| formula | case | method | remark | ground-state Bader charge of Ru [e] | final-state partial charge on Ru from Bader analysis, including the charge of the core hole [e] |
|---|---|---|---|---|---|
| H_fcc/Ru(0001) at θ_H = 1 | surface Ru atom (bonded to 2 H and 9 Ru; level with the adsorbate-free surface's top heavy atom) beside intact adsorbed CF2, areal coverage of 0.99 per square nanometer | r2SCAN on r2SCAN+rVV10 geometries | at best metastable, as a reacted form is lower; a bond of the surface opens | 0.19 | -0.12 |